DFT results

Within HSE, V_O–H complex near the a-Hf0.5Zr0.5O2/a-SiO2 interface (0.3 Å into the a-Hf0.5Zr0.5O2 from interface 1) (remark: one site in one model) is found to have a total spin moment in charge state +1 of 0.00 μB, a H–Si bond length, the shortest bond of the H atom, in charge state +1 of 1.492 Å and an IAO charge of the H atom, charge state +1 of -0.22 e.
interstitial hydrogen close to the interface between Al2O3 and Al0.25Ga0.75N(0001) (amorphous Al2O3 side of interface 2, 4.6 Å in, Al0.25Ga0.75N N face (000-1), bonds to 1 O when q = +1, to 1 Al when q = -1) was studied in HSE (remark: one site in one model; its depth differs with its charge), where its total spin moment in charge state +1 equals 0.00 μB, its H–O bond length, the shortest bond of the H atom, in charge state +1 equals 0.984 Å and its IAO charge of the H atom, charge state +1 equals 0.40 e.
Within HSE, an O vacancy with added H near the interface of amorphous Al2O3 on β-Ga2O3(-201) (3.3 Å into β-Ga2O3 from interface 1) (remark: one site in one model; the passivant doesn't stay bonded at the defect) is found to have a total spin moment in charge state +2 of 1 μB, a H–O bond length, the shortest bond of the H atom, in charge state +2 of 1.007 Å, an IAO charge of the H atom, charge state +2 of 0.37 e and a largest Hirshfeld atomic magnetic moment, on Ga, in charge state +2 of 0.45 μB.
Within r2SCAN+rVV10, one nitrogen atom on free-standing monolayer hexagonal BN with a 21.8° tilt boundary made of pentagons and heptagons, with B–B bonds (saddle-point configuration for permeation, upper denotes one of the optimized defect's two different faces) (remark: bonds of the sheet break open; changing places with one of the sheet's atoms may be far easier) is found to have a total magnetic moment μ_tot (spin contribution) of 1 μB.
a W vacancy near the interface of h-BN on monolayer WSe2 (3.2 Å into the monolayer WSe2 from interface 2, at a site bonded to 6 Se) was studied in HSE06+D3(BJ) (remark: one site in one model), where its total spin moment in charge state 0 equals 0.00 μB and its closest Se–Se distance across the vacancy at charge 0 equals 3.23 Å.
Within HSE, Ag adsorbed on free-standing monolayer 1T-HfS2 (remark: a carrier spreads over the cell; such sites, shapes and spins missed their lab check) is found to have a net magnetic moment from spin at q = 0 of 1 μB, a separation between the Ag atom and its closest neighbour, S, for q = 0 of 2.60 Å, a height of the Ag atom above the outermost atomic plane (q = 0) of 1.54 Å and a Bader charge of the Ag atom in charge state 0 of 0.56 e.
Within HSE, a vacancy on an O site with H incorporated, near the interface of Al2O3 on 4H-SiC(0001) (0.8 Å into a-Al2O3 from interface 1, Al2O3/4H-SiC(0001) (Si face)) (remark: one site in one model) is found to have a total spin moment in charge state 0 of 1 μB, a H–Al bond length, the shortest bond of the H atom, in charge state 0 of 1.709 Å, an IAO charge of the H atom, charge state 0 of -0.19 e and a largest Hirshfeld atomic magnetic moment, on Si, in charge state 0 of 0.33 μB.
Within HSE, Ga at the Si site near the SiO2-on-GaN polar-face interfaces (1.3 Å into amorphous SiO2 from interface 2 (N face, (000-1), of GaN), site bonded to 1 N + 3 O) (remark: one site in one model) is found to have a total spin moment in charge state -1 of 0.00 μB, a Ga–O bond length, the shortest bond of the Ga atom, in charge state -1 of 1.755 Å and an IAO charge of the Ga atom, charge state -1 of 1.12 e.
an N dangling bond (backed by two Ga and one Al) with added F near the interface of Si3N4 on the polar faces of Al0.25Ga0.75N (1.1 Å into the Al0.25Ga0.75N from interface 2, the N face, (000-1), of Al0.25Ga0.75N against Si3N4) was studied in HSE (remark: one site in one model; the passivant doesn't stay bonded at the defect; the defect moves or rebonds away from this site; its depth differs with its charge), where its total spin moment in charge state -2 equals 0.00 μB, its F–Al bond length, the shortest bond of the F atom, in charge state -2 equals 1.858 Å and its IAO charge of the F atom, charge state -2 equals -0.53 e.
interstitially incorporated C close to where the SiO2 film meets the 4H-SiC(1-100) substrate (4H-SiC side of interface 2, 6.2 Å deep, C_1Si_2 in the +2 state, Si_4 in the -2 state) was studied in HSE (remark: one site in one model), where its total spin moment in charge state +1 equals 1 μB, its distance from the C atom to its nearest bonded neighbour, C, charge state +1 equals 1.302 Å, its IAO charge of the C atom, charge state +1 equals -0.40 e and its largest Hirshfeld atomic magnetic moment, on C, in charge state +1 equals 0.35 μB.
Within r2SCAN+rVV10, free-standing monolayer h-BN with a 21.8° tilt boundary of pentagons and heptagons, with B-B bonds (96-atom sheet supercell) is found to have a total magnetic moment μ_tot (spin contribution) of 0.00 μB, a radius of the widest straight channel through the sheet (to the nuclei) of 1.59 Å and an out-of-plane buckling of 2.22 Å.
hydrogen interstitial close to the amorphous La2O3/amorphous HfO2 interface (distance to interface 1 = 2.6 Å, in a-HfO2, CN(O) = 1 at q = +1, CN(Hf) = 1 and CN(La) = 2 at q = -1) was studied in HSE (remark: one site in one model; the H stays a proton, with its electrons on the stack's own atoms; a charge may be bound only by the small cell), where its total spin moment in charge state 0 equals 1 μB, its H–O bond length, the shortest bond of the H atom, in charge state 0 equals 0.971 Å, its IAO charge of the H atom, charge state 0 equals 0.37 e and its largest Hirshfeld atomic magnetic moment, on Hf, in charge state 0 equals 0.29 μB.